DFT results

## Ti(NH₃)I₃* → TiI₃* + NH₃* on N/Ti-terminated TiN(100)
harmonic transition-state theory on optB88-vdW//rev-vdW-DF2 results
remark: the same calculation in rev-vdW-DF2 missed its lab check on barriers; the saddle has no imaginary mode on a rigid slab
log₁₀ of the forward rate constant kf (s⁻¹) at 200 °C: 8.2
log₁₀ of the forward rate constant kf (s⁻¹) at 300 °C: 9.0
log₁₀ of the forward rate constant kf (s⁻¹) at 400 °C: 9.5

## the reaction SiHBr2* → SiBr2* + H* on Si-terminated tetragonal MoSi2(112)
harmonic transition-state theory on optB88-vdW//rev-vdW-DF2 results
remark: the same calculation in rev-vdW-DF2 missed its lab check on barriers
log₁₀ of the forward rate constant kf (s⁻¹) at 200 °C: 6.1
log₁₀ of the forward rate constant kf (s⁻¹) at 300 °C: 7.2
log₁₀ of the forward rate constant kf (s⁻¹) at 400 °C: 7.9
lg(k_rev/s⁻¹) at 300 °C, site-normalised, unit coverages: 5.2